Simulation summary

We ran r2SCAN on ScNiAs₂ (P4/nmm) and found that its ε2 at 3 eV excluding the intraband (Drude) term is 13 and its ε2 at 5 eV excluding the intraband (Drude) term is 7.2.
When La₃Ni₂Sn₇ (Cmmm) is calculated with r2SCAN, the ε2 at 0.5 eV excluding the intraband (Drude) term is 91, the ε2 at 0.75 eV excluding the intraband (Drude) term is 56, the ε2 at 1 eV excluding the intraband (Drude) term is 40, the ε2 at 1.25 eV excluding the intraband (Drude) term is 34, the ε2 at 1.5 eV excluding the intraband (Drude) term is 25 and the ε2 at 2 eV excluding the intraband (Drude) term is 20.